Computed values

compound; symmetry; case; theory; density of states within about 0.4 eV of the Fermi level [states/eV per atom]
Zr2In; P63/mmc; neutral In vacancy, 36-atom cell; hybrid DFT (HSE06); 0.785
Au₂Cu₃Zn₃; Pmmm, orthorhombic; Ni_Cu (next to 4 Au, 4 Cu and 4 Zn), 1 in every 12 substituted; r2SCAN+rVV10; 0.292
Sr₂Rh₂GeSi; P4mm, tetragonal; Ca_Sr (next to 4 Rh and 4 Si), 1 in every 8 substituted; DFT-PBEsol; 0.520
Ba₃Au; Cmcm, orthorhombic; neutral V_Ba (14-fold site), simulation box of 24 atoms; r2SCAN+SOC; 1.172